DFT results

compound & space group & system & method & remark & formation energy with Fermi level at valence band top (charge -4) [eV] \\
\hline
2H-molybdenum diselenide & P6_3/mmc & C-on-Mo substitution (C_{Mo}), under the most favourable growth conditions for the dopant, Δμ_C = 0 eV and Δμ_Mo = -2.27 eV relative to the elemental phases & r2SCAN+rVV10 with HSE06 band edges & the defect may not keep this charge in a larger cell; an unsure finite-size correction; not checked against measurements & 10.57 \\